First-principles data

- cubic AlAs, beryllium–beryllium defect pair (Be_Al–Be_Al), most favourable atomic arrangement for each defect charge: HSE06 (remark: a charge isn't stable at this strain; not checked against measurements) ε(0/-1) − E_VBM at +2% (001) biaxial strain, lowest-energy orientation 0.347 eV
- cubic Sc2O3 [Ia-3, no. 206], nitrogen–nitrogen defect pair (N_O–N_O), most favourable atomic arrangement for each defect charge: HSE06 (remark: the supercell may bias an open shell's anisotropy; it may have changed its form; not checked against measurements) ε(+3/+2) − E_VBM at +2% (001) biaxial strain, lowest-energy orientation 1.783 eV